DFT results

According to SCAN+rVV10, LaSb [P6<sub>3</sub>/mmc] has a theoretical band gap of 0.00 eV. When LaSb (NaCl type, Fm-3m) is measured, the band gap is 0 eV (a metal, no gap).
At the GGA-PBEsol level, ordered BaAu<sub>3</sub>Si<sub>0.5</sub>Ge<sub>0.5</sub> [P4mm] (at a pressure of 8 GPa) shows a theoretical band gap of 0.00 eV.
At the r2SCAN0 level, LiCaFeO<sub>3</sub> [C2] shows a theoretical band gap of 4.94 eV.
At the HSE06 hybrid DFT level, Pd<sub>5</sub>NiGe<sub>4</sub> [Pm] (+1.5% strain applied along the [100] axis) shows a theoretical band gap of 0.00 eV.
At the DFT-LDA level, BaMg<sub>2</sub>Si<sub>2</sub>O<sub>7</sub> [C2/c] (under biaxial strain of +3% in the (001) plane) shows a theoretical band gap of 4.30 eV.
At the r2SCAN meta-GGA level, BaAgGa<sub>2</sub> [Cmcm] shows a theoretical band gap of 0.00 eV.
According to DFT-LDA, Nb3Pt [Pm-3n] (on the lattice of Hf3Pt) has a theoretical band gap of 0.00 eV. In the lab, unstrained Nb3Pt (A15, Pm-3n) shows a band gap of 0 eV (a metal, no gap).
According to HSE06+D3(BJ), Cu<sub>2</sub>Te [Cmcm] (under biaxial strain of +2% in the (010) plane) has a theoretical band gap of 0.00 eV. Measurements on unstrained Cu2Te (hexagonal) find a band gap of 1.1 eV (300 K, direct, uncertain).
At the HSE06 hybrid DFT level, MgPb2SSe2 [Cmc21] (on the lattice of MgCd2SSe2) shows a theoretical band gap of 0.33 eV.
According to HISS, C<sub>12</sub>H<sub>9</sub>NOS<sub>2</sub> [P2<sub>1</sub>/c] has a theoretical band gap of 3.95 eV.
According to BLYP, MgFeSn [P4/nmm] (spins up-up-down-down) has a theoretical band gap of 0.00 eV.
According to HSE12, RbUO<sub>3</sub>Cl [P2<sub>1</sub>/m] has a theoretical band gap of 4.40 eV.